Calculated properties

V<sub>4</sub>KC<sub>2</sub>O<sub>2</sub> (No. 164) / r2SCAN / volumetric mass density: 5.15 g cm⁻³ / energy relative to competing phases: 79 meV per atom / cohesion energy: 5.80 eV atom⁻¹ / N(E<sub>F</sub>): 0.26 per eV per atom